First-principles data

We ran PBEsol on chlorine substituting for phosphorus (Cl<sub>P</sub>) (site 3 of 4) in black ZnP<sub>2</sub> (1 in 16) and found that its substitution energy is 0.54 eV.

When aluminum substituting for zinc (Al<sub>Zn</sub>) in orthorhombic ZnGa<sub>2</sub>O<sub>4</sub> (Imma, orthorhombic) (1 in 4) is calculated with r2SCAN (remark: doubtful), the substitution energy is -2.32 eV.

We ran r²SCAN+rVV10 on lutetium substituting for tellurium (Lu<sub>Te</sub>) (3-fold site) in rhombohedral As<sub>2</sub>Te<sub>3</sub> (1 in 21) and found that its substitution energy is -1.72 eV.

When mercury substituting for silver (Hg<sub>Ag</sub>) in tetragonal AgGa<sub>3</sub>As<sub>2</sub>Se<sub>2</sub> (P-4m2, tetragonal) (1 in 4) is calculated with PET-OMAD-S (machine-learned potential), the substitution energy is 0.18 eV.

When Br substituting for S (site 2 of 3) in SnPtS3Te (P3m1) (1 in 12) is calculated with SevenNet-l3i5 (machine-learned potential) (remark: doubtful: it includes the strain energy of another functional's geometry), the substitution energy is 0.13 eV.

We ran LDA on silver substituting for mercury (Ag<sub>Hg</sub>) in monoclinic MgHgZn<sub>2</sub>Se<sub>4</sub> (Cm, monoclinic) (1 in 4) (remark: doubtful: it includes the strain energy of another functional's geometry) and found that its substitution energy is 0.84 eV.

We ran r2SCAN on hafnium substituting for niobium (Hf<sub>Nb</sub>) (14-fold site) in tetragonal Ti<sub>2</sub>Nb<sub>5</sub>Mo (I4/mmm, tetragonal) (1 in 20) and found that its substitution energy is 0.16 eV.

When aluminum substituting for mercury (Al<sub>Hg</sub>) in rhombohedral Cd<sub>2</sub>HgZnTe<sub>4</sub> (R3m, rhombohedral) (1 in 4) is calculated with r²SCAN+D3(BJ) (remark: doubtful), the substitution energy is 0.13 eV.

When Cu substituting for Pd (site 2 of 3) in Ba2Pd4As3Bi (C222) (1 in 12) is calculated with HSE06, the substitution energy is 0.62 eV.

When magnesium substituting for zirconium (Mg<sub>Zr</sub>) in monoclinic ZrS<sub>3</sub> (P2<sub>1</sub>/m, monoclinic) (1 in 8) is calculated with PET-OMat-S (machine-learned potential) (remark: doubtful: it includes the strain energy of another functional's geometry), the substitution energy is 3.89 eV.

When Ti substituting for Zr in ZrPd3Ge2 (Pmc21) (1 in 4) is calculated with r2SCAN, the substitution energy is 0.61 eV.

When germanium substituting for arsenic (Ge<sub>As</sub>) in orthorhombic Ga<sub>4</sub>P<sub>3</sub>As (P222<sub>1</sub>, orthorhombic) (1 in 4) is calculated with LDA (remark: doubtful: it includes the strain energy of another functional's geometry), the substitution energy is 1.25 eV.

When tungsten substituting for tantalum (W<sub>Ta</sub>) in tetragonal TaNbAl<sub>2</sub> (P4/mmm, tetragonal) (1 in 8) is calculated with r2SCAN, the substitution energy is 0.70 eV.

When beryllium substituting for aluminum (Be<sub>Al</sub>) (site 3 of 3) in tetragonal Al<sub>6</sub>As<sub>5</sub>Sb (P-4m2, tetragonal) (1 in 12) is calculated with PBEsol (remark: doubtful), the substitution energy is 0.74 eV.

When hafnium substituting for bismuth (Hf<sub>Bi</sub>) in tetragonal Y<sub>2</sub>BiO<sub>2</sub> (I4/mmm, tetragonal) (1 in 5) is calculated with AM05 (remark: doubtful: it includes the strain energy of another functional's geometry), the substitution energy is 3.15 eV.

When titanium substituting for molybdenum (Ti<sub>Mo</sub>) in cubic V<sub>3</sub>Mo (Fm-3m, cubic) (1 in 8) is calculated with r2SCAN, the substitution energy is 0.51 eV.

We ran mBEEF on iodine substituting for tellurium (I<sub>Te</sub>) in monoclinic Hg<sub>3</sub>STe<sub>2</sub> (C2, monoclinic) (1 in 8) (remark: doubtful: it includes the strain energy of another functional's geometry) and found that its substitution energy is 0.58 eV.

When Se substituting for As (next to 4 Al) in Ga3Al2As3Sb2 (C2) (1 in 9) is calculated with PET-OMAD-S+D3(BJ) (machine-learned potential), the substitution energy is -0.28 eV.

We ran LDA on antimony substituting for sulfur (Sb<sub>S</sub>) (next to 1 In, 2 Mg and 1 Sc) in orthorhombic MgScInS<sub>4</sub> (Imma, orthorhombic) (1 in 16) (remark: doubtful: it includes the strain energy of another functional's geometry) and found that its substitution energy is 3.36 eV.

We ran r²SCAN+D3(BJ)-ATM on cadmium substituting for vanadium (Cd<sub>V</sub>) in D022 VAl<sub>3</sub> (1 in 9) and found that its substitution energy is 3.28 eV.

When Mo substituting for Fe in CaFeNiSi2 (I-4m2) (1 in 5) is calculated with r2SCAN, the substitution energy is 0.23 eV.

We ran HSE06 on cobalt substituting for ruthenium (Co<sub>Ru</sub>) in hexagonal Mg<sub>3</sub>Ru<sub>2</sub>Ga<sub>3</sub> (P-62m, hexagonal) (1 in 6) and found that its substitution energy is 1.33 eV.

We ran PBEsol on oxygen substituting for sulfur (O<sub>S</sub>) (site 1 of 2) in monoclinic Ag<sub>2</sub>HgSnS<sub>3</sub>Se (Cm, monoclinic) (1 in 12) and found that its substitution energy is -0.42 eV.

We ran PBEsol on silver substituting for strontium (Ag<sub>Sr</sub>) in inverse perovskite Sr<sub>3</sub>SnO (1 in 24) (remark: doubtful) and found that its substitution energy is 1.78 eV.